the unimolecular decomposition of GaCl3(OH2)(g) to GaCl2(OH2)(g) and Cl(g) was studied in CCSD(T)//ωB97X-D3(BJ) (remark: not checked against measurements), where its ΔE_diss(0 K) equals 4.38 eV. Within PBE0-D3(BJ)//ωB97X-D3(BJ), the unimolecular decomposition of MoF5(OH)(g) to MoF4(OH)(g) and F(g) (remark: not checked against measurements) is found to have a ΔE_diss(0 K) of 3.39 eV. Within ωB97M-V//ωB97X-D3(BJ), the unimolecular decomposition of CF3SF5(g) to SF5CF2(g) and F(g) (parent molecule: trifluoromethylsulfur pentafluoride) (remark: not checked against measurements) is found to have a ΔE_diss(0 K) of 5.27 eV. Within B2GP-PLYP-D3(BJ)//ωB97X-D3(BJ), vapor-phase HSCH2CH2SH splitting into two neutral CH2SH species (parent molecule: 1,2-ethanedithiol) (remark: not checked against measurements) is found to have a ΔE_diss(0 K) of 3.22 eV. the unimolecular decomposition of GaCl2Br(g) to GaClBr(g) and Cl(g) was studied in PBE0-D3(BJ)//ωB97X-D3(BJ) (remark: not checked against measurements), where its ΔE_diss(0 K) equals 4.01 eV. the gas-phase dissociation Sn(OMe)2 → Sn(OMe) + OCH3 was studied in PBE0-D3(BJ)//ωB97X-D3(BJ) (remark: not checked against measurements), where its ΔE_diss(0 K) equals 3.33 eV. the gas-phase dissociation FeCp(OH) → Fe(OH) + Cp was studied in PBE0-D3(BJ)//ωB97X-D3(BJ) (remark: not checked against measurements; a ground state's spin is unsure), where its ΔE_diss(0 K) equals 3.54 eV. Within r2SCAN-D4//ωB97X-D3(BJ), the gas-phase dissociation SiH2Et → SiH2 + C2H5 (remark: not checked against measurements) is found to have a ΔE_diss(0 K) of 2.71 eV. the reaction ZrCl4(C2H4)(g) → ZrCl4(g) + C2H4(g) was studied in ωB97M-V//ωB97X-D3(BJ) (remark: not checked against measurements), where its ΔE_diss(0 K) equals 0.22 eV. the gas-phase dissociation Sr(C5Me5)2 → Sr(C5Me5) + C5Me5 was studied in ωB97M-V//ωB97X-D3(BJ) (remark: not checked against measurements), where its ΔE_diss(0 K) equals 3.46 eV. the gas-phase dissociation SiH3OO → O2 + SiH3 (parent molecule: silylperoxyl radical) was studied in r2SCAN-D4//ωB97X-D3(BJ) (remark: not checked against measurements), where its ΔE_diss(0 K) equals 1.81 eV. the reaction Ge(OH)4(g) → Ge(OH)3(g) + OH(g) was studied in r2SCAN-D4//ωB97X-D3(BJ) (remark: not checked against measurements), where its ΔE_diss(0 K) equals 4.24 eV. Within CCSD(T)//ωB97X-D3(BJ), the unimolecular decomposition of SnH2(PH3)(g) to SnH(PH3)(g) and H(g) (remark: not checked against measurements) is found to have a ΔE_diss(0 K) of 2.68 eV. Within PBE0-D3(BJ)//ωB97X-D3(BJ), the gas-phase dissociation HfF2(NH3) → HfF2 + NH3 (remark: not checked against measurements; the spin-orbit correction may lower a closed shell slightly too much) is found to have a ΔE_diss(0 K) of 0.94 eV. the unimolecular decomposition of P2H4(g) to PH2PH(g) and H(g) (parent molecule: diphosphane) was studied in r2SCAN-D4//ωB97X-D3(BJ) (remark: not checked against measurements), where its ΔE_diss(0 K) equals 3.16 eV. Within B2GP-PLYP-D3(BJ)//ωB97X-D3(BJ), the gas-phase dissociation Ti(OMe)4(OH2) → Ti(OMe)3(OH2) + OCH3 (remark: not checked against measurements) is found to have a ΔE_diss(0 K) of 4.07 eV. Within B2GP-PLYP-D3(BJ)//ωB97X-D3(BJ), the gas-phase dissociation Ta(NtBu)(OH)2 → Ta(NtBu)(OH) + OH (remark: not checked against measurements) is found to have a ΔE_diss(0 K) of 5.54 eV. the gas-phase dissociation GeH3Ph → GeH2Ph + H was studied in PBE0-D3(BJ)//ωB97X-D3(BJ) (remark: not checked against measurements), where its ΔE_diss(0 K) equals 3.37 eV. Within ωB97M-V//ωB97X-D3(BJ), the gas-phase dissociation Ru(allyl)Cl(CO) → Ru(allyl)Cl + CO (remark: not checked against measurements; far from the other functionals) is found to have a ΔE_diss(0 K) of 1.75 eV. the unimolecular decomposition of CHBr(g) to CBr(g) and H(g) was studied in CCSD(T)//ωB97X-D3(BJ) (remark: not checked against measurements; a ground state's spin is unsure; spin-contaminated), where its ΔE_diss(0 K) equals 3.37 eV. Within r2SCAN-D4//ωB97X-D3(BJ), the gas-phase dissociation InMe2(OH) → InMe(OH) + CH3 (remark: not checked against measurements) is found to have a ΔE_diss(0 K) of 2.33 eV. the gas-phase dissociation SiH2(OEt) → SiH2 + OEt was studied in r2SCAN-D4//ωB97X-D3(BJ) (remark: not checked against measurements; a structure keeps a stray imaginary mode), where its ΔE_diss(0 K) equals 3.82 eV. the unimolecular decomposition of TiBr3(g) to TiBr2(g) and Br(g) was studied in CCSD(T)//ωB97X-D3(BJ) (remark: not checked against measurements), where its ΔE_diss(0 K) equals 3.82 eV. Within B2GP-PLYP-D3(BJ)//ωB97X-D3(BJ), the gas-phase dissociation SnH3(NHtBu) → SnH3 + NHtBu (remark: not checked against measurements) is found to have a ΔE_diss(0 K) of 2.93 eV.